DFT results

DFT (r2SCAN) gives TiNb4Mn5 (space group P4/mmm) an interband ε2 (0.5 eV) of 16, an interband ε2 (0.75 eV) of 11, an interband ε2 (1 eV) of 17, an interband ε2 (1.25 eV) of 24, an interband ε2 (1.5 eV) of 33 and an interband ε2 (2 eV) of 46. DFT (r2SCAN) predicts that La<sub>2</sub>Rh<sub>4</sub>Sn<sub>3</sub>Sb (lanthanum rhodium tin antimonide) (space group P-4m2, no. 115) has a states at Fermi level with spin-orbit coupling of 0.55 per eV per atom. DFT (r2SCAN) predicts that TmCuIn (space group P-62m) has a shear modulus of 47.0 GPa, a Young's modulus of 120 GPa, a Poisson ratio of 0.27, a density of 9.57 g/cm³, a hydrostatic bulk modulus of 88.0 GPa and a universal anisotropy index of 2.0. DFT (r2SCAN) gives FeCoGaSi (space group F-43m) a mean Bader charge (Fe) of -0.24 e, a mean Bader charge (Co) of -0.44 e, a mean Bader charge (Ga) of 0.46 e and a mean Bader charge (Si) of 0.21 e. DFT (r2SCAN) gives Sc6IrAl3 (space group P21/m) a volume of 19.8 Å³ per atom. DFT (r2SCAN) predicts that LaTaN<sub>3</sub> (lanthanum tantalum nitride) (space group Cm, no. 8) has an electrons per atom (filled shells, La 5d) of 1.4, a band centre from the valence band top (filled shells, La 5d) of -2.87 eV, an electrons per atom (filled shells, La 4f) of 0.3, a band centre from the valence band top (filled shells, La 4f) of -1.45 eV, an electrons per atom (filled shells, Ta 5d) of 2.7 and a band centre from the valence band top (filled shells, Ta 5d) of -3.64 eV. DFT (r2SCAN) gives Y<sub>3</sub>Pt<sub>5</sub>Si (yttrium platinum silicide) (space group Imma, no. 74) a states at Fermi level with spin-orbit coupling of 0.45 per eV per atom and a cohesive energy with spin-orbit coupling of 6.00 eV/atom. r2SCAN shifted to the HSE06 gap predicts that Mn<sub>2</sub>GaCr<sub>3</sub>Se<sub>8</sub> (manganese gallium chromium selenide) (space group R-3m, no. 166) has a refractive index at 589 nm (across c) of 3.77 and a refractive index at 589 nm (along c) of 3.92. DFT (r2SCAN) predicts that Sr2Cu2TeSF2 (space group P4mm) has a mean electron effective mass of 0.41 electron masses. DFT (r2SCAN) gives NiPt6Au (space group P4/mmm) a field gradient Vzz (Ni) of 7.89 ×10²¹ V/m², a field gradient's asymmetry (Ni) of 0.00, a quadrupole coupling size (Ni) of 30.9 MHz and a highest NQR line (Ni) of 15.5 MHz. DFT (r2SCAN) gives CrPd3 (space group I4/mmm) a volume of 14.8 Å³ per atom. r2SCAN+U predicts that CaNiSc<sub>4</sub>O<sub>8</sub> (calcium nickel scandium oxide) (space group R3m, no. 160) has a shear modulus of 49.7 GPa, a Young's modulus of 135 GPa, a Poisson ratio of 0.35, a density of 3.85 g/cm³, a hydrostatic bulk modulus of 153 GPa and a universal anisotropy index of 0.94. DFT (r2SCAN) predicts that the V-Fe compound VFe<sub>4</sub> (space group P4<sub>2</sub>/m, no. 84) has an electrons per atom (filled shells, V 3d) of 3.9, a band centre from the Fermi level (filled shells, V 3d) of -2.68 eV, an electrons per atom (filled shells, Fe 3d) of 6.8 and a band centre from the Fermi level (filled shells, Fe 3d) of -2.66 eV. r2SCAN+U gives SrMn<sub>4</sub>Cm<sub>3</sub>O<sub>12</sub> (space group Pm, no. 6) a nearest neighbours (Mn–O) of 1.96 Å, a nearest neighbours (Cm–O) of 2.36 Å and a nearest neighbours (Sr–O) of 2.46 Å. DFT (r2SCAN) predicts that Ag<sub>8</sub>SeCl<sub>6</sub> (space group R-3, no. 148) has an electron mass (in the ab plane) of 0.23 m_e and an electron mass (along c) of 0.27 m_e. DFT (r2SCAN) predicts that KTlTcF<sub>6</sub> (potassium thallium technetium fluoride) (space group P-31c, no. 163) has a net magnetic moment of 0.00 μB per atom. DFT (r2SCAN) predicts that the Ti-Ni-Ru compound Ti<sub>3</sub>NiRu<sub>2</sub> (space group P4/mmm, no. 123) has a reflectance (450 nm) of 55 %, a reflectance (550 nm) of 53 %, a reflectance (633 nm) of 54 % and a reflectance (650 nm) of 54 %. DFT (r2SCAN) gives the Ba-Ca-Ag-In compound BaCaAg<sub>2</sub>In<sub>2</sub> (space group P-3m1, no. 164) an absorption of a small sphere in water (400 to 700 nm) of 32 μm²/μm³ and an absorption of a small sphere in water (700 to 1350 nm) of 5.9 μm²/μm³. r2SCAN+U+rVV10 gives Mn<sub>3</sub>GeI<sub>8</sub> (space group R-3m, no. 166) a volume of 34.5 Å³ per atom. DFT (r2SCAN) predicts that TmCuGe (space group P63/mmc) has a width of hyperbolic range of 0.21 eV and a mean interband ε2 from 800 to 2500 nm of 27. DFT (r2SCAN) predicts that VNi12Sb3 (space group P4/mmm) has a volume of 12.2 Å³ per atom. DFT (r2SCAN) gives Rb<sub>4</sub>Np<sub>3</sub>PuO<sub>12</sub> (rubidium neptunium plutonium oxide) (space group Fmmm, no. 69) a volume of 16.2 Å³ per atom. r2SCAN+rVV10 gives Li4Tb3DyTe8 (space group R-3m) a mean electron effective mass of 0.40 electron masses. r2SCAN+rVV10 gives Li4AuI5 (space group R3m) a mean Bader charge (Li) of 0.89 e, a mean Bader charge (Au) of 0.02 e and a mean Bader charge (I) of -0.72 e.